Al7BN8 [Cm, No. 8], iron replacing boron (Fe_B), ordered phase of the alloy by r²SCAN -> Q_Bader(Fe), q = +2 1.57 e, Q_Bader(Fe), q = +1 1.56 e, Q_Bader(Fe), q = 0 1.53 e, Q_Bader(Fe), q = -1 1.19 e